CsKNbVN4 in Pmm2, no. 25, m/n superlattice, m = 2, n = 2 | HSE06 | mass density 3.984 g/cm^3 | mean NN distance 2.200 Å | cell length a 6.008 Å | length of lattice vector b 6.010 Å | c-axis lattice parameter 8.586 Å | average distance d_avg from V to the 4 nearest atoms 1.787 Å
ScAlTe3 in Pmm2, no. 25, m/n superlattice, m = 2, n = 2 | HSE06 | mass density 3.865 g/cm^3 | mean NN distance 2.672 Å | cell length a 7.879 Å | length of lattice vector b 7.902 Å | c-axis lattice parameter 12.55 Å | average distance d_avg from Al to the 4 nearest atoms 2.652 Å